[HSE06 with spin–orbit coupling] In0.875Ga0.125As/In0.3125Ga0.6875As0.75Sb0.25 on InP(001): conduction band step from In0.875Ga0.125As to In0.3125Ga0.6875As0.75Sb0.25 = 0.286 eV, valence band step from In0.3125Ga0.6875As0.75Sb0.25 to In0.875Ga0.125As = -0.160 eV, theoretical band gap of In0.875Ga0.125As = 0.369 eV, theoretical band gap of In0.3125Ga0.6875As0.75Sb0.25 = 0.495 eV
[HSE06 with spin–orbit coupling] junction between Si1−xGex (x = 0.09375) and Si1−xGex (x = 0.59375) on a (001) Si0.90625Ge0.09375 substrate: conduction band step from Si0.90625Ge0.09375 to Si0.40625Ge0.59375 = 0.195 eV, valence band step from Si0.40625Ge0.59375 to Si0.90625Ge0.09375 = -0.518 eV, theoretical band gap of Si0.90625Ge0.09375 = 1.08 eV, theoretical band gap of Si0.40625Ge0.59375 = 0.757 eV
[HSE06 with spin–orbit coupling] junction between CdS1−xTex (x = 0.8125) and Hg0.5Mg0.5S0.125Se0.125Te0.75 on a (110) CdTe substrate: conduction band step from CdS0.1875Te0.8125 to Hg0.5Mg0.5S0.125Se0.125Te0.75 = -0.155 eV, valence band step from Hg0.5Mg0.5S0.125Se0.125Te0.75 to CdS0.1875Te0.8125 = 0.0634 eV, theoretical band gap of CdS0.1875Te0.8125 = 1.04 eV, theoretical band gap of Hg0.5Mg0.5S0.125Se0.125Te0.75 = 0.949 eV
[HSE06 with spin–orbit coupling] junction between Si1−xGex (x = 0.59375) and Si1−xGex (x = 0.4375) on a (001) Ge substrate: conduction band step from Si0.40625Ge0.59375 to Si0.5625Ge0.4375 = -0.151 eV, valence band step from Si0.5625Ge0.4375 to Si0.40625Ge0.59375 = 0.0800 eV, theoretical band gap of Si0.40625Ge0.59375 = 0.710 eV, theoretical band gap of Si0.5625Ge0.4375 = 0.640 eV
[HSE06 with spin–orbit coupling] junction between In0.0625Al0.125Ga0.8125As0.875Sb0.125 and GaAs on a (001) GaAs substrate: conduction band step from In0.0625Al0.125Ga0.8125As0.875Sb0.125 to GaAs = -0.0126 eV, valence band step from GaAs to In0.0625Al0.125Ga0.8125As0.875Sb0.125 = 0.176 eV, theoretical band gap of In0.0625Al0.125Ga0.8125As0.875Sb0.125 = 1.14 eV, theoretical band gap of GaAs = 1.30 eV
[HSE06 with spin–orbit coupling] junction between AlAs1−xSbx (x = 0.5) and InxAl1−xAs (x = 0.8125) on a (001) InAs0.125P0.875 substrate: conduction band step from AlAs0.5Sb0.5 to In0.8125Al0.1875As = -0.819 eV, valence band step from In0.8125Al0.1875As to AlAs0.5Sb0.5 = -0.00157 eV, theoretical band gap of AlAs0.5Sb0.5 = 1.57 eV, theoretical band gap of In0.8125Al0.1875As = 0.745 eV